{"formula": "amorphous SiO2 with 4.1 OH per nm²", "case": "reaction O-H* + GaMe3 → O-GaMe2* + CH4 (GaMe3 = trimethylgallium) at a full inhibitor layer of (dimethylamino)trimethylsilane (bound by SiMe3(NMe2) + H* → SiC3H9* + C2H7N; 2.8 per nm²), less one molecule per cell,, 1.45 nm² cell", "xc": "ωB97M-V//r²SCAN+rVV10", "remark": "not checked against measurements; one patch of a glass that a learned potential made; the slab has a lower form", "transition-state energy relative to the separated reactants [eV]": 0.32, "surface reaction barrier starting from the adsorbed state [eV]": 0.99, "change in transition-state energy due to the inhibitor (inhibited − uninhibited, most favorable site on each) [eV]": 0.53, "energy of the adsorbed products relative to the separated reactants [eV]": -1.75, "overall reaction energy, separated reactants to separated products [eV]": -1.54}
{"formula": "bare Ru(10-10) surface", "case": "reaction Hf(NMe2)4 → Hf(NMe2)3* + NMe2* (Hf(NMe2)4 = tetrakis(dimethylamido)hafnium), 0.92 nm² cell", "xc": "r²SCAN+rVV10", "remark": "this method missed its lab check on barriers; crowded by its periodic images; r2SCAN+rVV10's magnetism here may be an artefact", "transition-state energy relative to the separated reactants [eV]": -4.01}
{"formula": "bare W(110)", "case": "reaction Ru(tmm)(CO)3 → C7H5O3Ru* + H* (by C-H scission; Ru(tmm)(CO)3 = tricarbonyl(trimethylenemethane)ruthenium) at a full inhibitor layer of ethanol (bound by EtOH → C2H5O* + ½ H2; 6.7 per nm²), 1.48 nm² cell", "xc": "optB88-vdW//r²SCAN+rVV10", "remark": "not checked against measurements; the inhibitors move aside, over an unknown barrier; the top may be a constrained point on the way into the layer", "transition-state energy relative to the separated reactants [eV]": 2.55, "change in transition-state energy due to the inhibitor (inhibited − uninhibited, most favorable site on each) [eV]": 7.14}
{"formula": "bare Cu(111) surface", "case": "reaction Ru(acac)2(CO)2 → Ru(acac)(CO)2* + acac* (Ru(acac)2(CO)2 = bis(acetylacetonato)dicarbonylruthenium) at a full inhibitor layer of aniline (bound by aniline → C6H6N* + ½ H2; 5.4 per nm²), less one molecule per cell,, 1.48 nm² cell", "xc": "optB88-vdW//r²SCAN+rVV10", "remark": "not checked against measurements; a higher saddle may lie on the way; a surface atom is drawn up, over an unknown barrier; an unconfirmed saddle; the inhibitors move aside, over an unknown barrier", "transition-state energy relative to the separated reactants [eV]": 1.58, "surface reaction barrier starting from the adsorbed state [eV]": 2.36, "change in transition-state energy due to the inhibitor (inhibited − uninhibited, most favorable site on each) [eV]": 2.71}
{"formula": "amorphous HfO2 surface bearing 6.7 OH groups per nm²", "case": "reaction [C6H4FN]H* + Hf(NMe2)4 → [C6H4FN]Hf(NMe2)3* + HNMe2 (Hf(NMe2)4 = tetrakis(dimethylamido)hafnium) at a full inhibitor layer of FC6H4NH2 (bound by FC6H4NH2 + OH* → C6H5NF* + H2O; 3.3 per nm²), 1.19 nm² cell", "xc": "rev-vdW-DF2//r²SCAN+rVV10", "remark": "not checked against measurements; an unconfirmed saddle; one patch of a glass that a learned potential made; other bonds change too", "transition-state energy relative to the separated reactants [eV]": 0.32, "surface reaction barrier starting from the adsorbed state [eV]": 1.07}
{"formula": "TiN(111) with θ(O) = 1 at the next N sites and θ(H) = 1/3 on top of the O", "case": "reaction O-H* + Ru(EtCp)2 → O-Ru(EtCp)* + EtCpH (Ru(EtCp)2 = bis(ethylcyclopentadienyl)ruthenium) at a full inhibitor layer of 3-hexyne (bound by hexyne + H* → C6H11*; 3.1 per nm²), 1.62 nm² cell", "xc": "rev-vdW-DF2//r²SCAN+rVV10", "remark": "not checked against measurements; from a constrained structure, not a true saddle", "transition-state energy relative to the separated reactants [eV]": 4.86, "surface reaction barrier starting from the adsorbed state [eV]": 5.43, "change in transition-state energy due to the inhibitor (inhibited − uninhibited, most favorable site on each) [eV]": 3.81}
{"formula": "hydroxylated rutile SnO2(110) surface, terminal OH density 4.7 nm⁻² and bridging OH density 4.7 nm⁻²", "case": "reaction O-H* + MoO2Cl2 → O-MoO2Cl* + HCl at a full inhibitor layer of (dimethylamino)trimethylsilane (bound by SiMe3(NMe2) + H* → SiC3H9* + C2H7N; 2.3 per nm²), less one molecule per cell,, 1.29 nm² cell", "xc": "rev-vdW-DF2//r²SCAN+rVV10", "remark": "not checked against measurements; sensitive to the slab's thickness", "transition-state energy relative to the separated reactants [eV]": 0.06, "surface reaction barrier starting from the adsorbed state [eV]": 0.64, "change in transition-state energy due to the inhibitor (inhibited − uninhibited, most favorable site on each) [eV]": 0.03, "energy of the adsorbed products relative to the separated reactants [eV]": -0.25, "overall reaction energy, separated reactants to separated products [eV]": 0.02}
{"formula": "amorphous Al2O3 surface bearing 7.2 OH groups per nm²", "case": "reaction GeCl4 → GeCl3* + Cl* (with one of the surface's OH pulled off it and onto the Ge, so that the unit has no bond to the surface), 1.11 nm² cell", "xc": "ωB97M-V//r²SCAN+rVV10", "remark": "r2SCAN+rVV10 missed its lab check on barriers; a lower path may exist; one patch of a glass that a learned potential made; the saddle may be that of another motion; the slab has a lower form", "transition-state energy relative to the separated reactants [eV]": -0.02}
{"formula": "a-Si3N4 with 4.3 NH2/nm² and 4.3 NH/nm²", "case": "reaction [C8H18O3P]* + Mo(CO)6 → [C8H18O3P]Mo(CO)5* + CO at a full inhibitor layer of octylphosphonic acid (bound by OctPO3H2 + NH2* → PC8H18O3* + NH3; 4.3 per nm²), 1.16 nm² cell", "xc": "ωB97M-V//r²SCAN+rVV10", "remark": "not checked against measurements; from a constrained structure, not a true saddle; its edge-sharing tetrahedra may be unusually reactive; one patch of a glass that a learned potential made; the slab has a lower form", "transition-state energy relative to the separated reactants [eV]": 3.79, "surface reaction barrier starting from the adsorbed state [eV]": 4.32}
{"formula": "bare Ir(111) surface", "case": "reaction MoCl5 → MoCl4* + Cl* at a full inhibitor layer of (dimethylamino)trimethylsilane (bound by SiMe3(NMe2) → SiC5H14N* + ½ H2; 1.9 per nm²), less one molecule per cell,, 1.59 nm² cell", "xc": "optB88-vdW//r²SCAN+rVV10", "remark": "not checked against measurements", "transition-state energy relative to the separated reactants [eV]": -3.41, "surface reaction barrier starting from the adsorbed state [eV]": 0.26, "change in transition-state energy due to the inhibitor (inhibited − uninhibited, most favorable site on each) [eV]": -0.22, "energy of the adsorbed products relative to the separated reactants [eV]": -3.73}